First-principles data

| compound | symmetry | system | method | result |
|---|---|---|---|---|
| orthorhombic Sn(SCN)F | #62 | electrons as charge carriers | HSE06+SOC | S at carrier concentration 1e+18 cm⁻³ and T = 900 K -728 uV/K; S at carrier concentration 1e+19 cm⁻³ and T = 900 K -529 uV/K; S at carrier concentration 1e+20 cm⁻³ and T = 900 K -331 uV/K; S at carrier concentration 1e+21 cm⁻³ and T = 900 K -138 uV/K |
| tetragonal scandium iridium oxide (Sc2IrO6) | #136 | - | r2SCAN and HSE06 | wavenumber ν̃ of the most intense IR line 552 cm⁻¹; integrated IR intensity (strongest peak) 4264 km/mol; sum of infrared (IR) band intensities 15542 km/mol; highest polar LO phonon frequency 780 cm⁻¹ |